Within HSE06, Sc substituting for Zr (site 1 of 2) in Zr3Ir2NiZn2Ga in Cm (1 in 9) is found to have a DOS within ~0.4 eV of E_F of 0.505 states/eV per atom.
rhombohedral Fe₃Co₂Ga₃ in R3m was studied in PBEsol, where its DOS within ~0.4 eV of E_F equals 0.873 states/eV per atom and its largest on-site spin moment equals 2.591 μ_B.
A neutral interstitial B atom in orthorhombic ScGe₃ in Cmcm (simulation box of 32 atoms) was studied in PBEsol, where its DOS within ~0.4 eV of E_F equals 0.291 states/eV per atom.
Within r2SCAN, rhombohedral NiO in R3̄m is found to have a largest on-site spin moment of 1.556 μ_B. As measured, NiO (R-3m) has an ordered moment of 2 μB (rhombohedral, for Ni, neutron diffraction).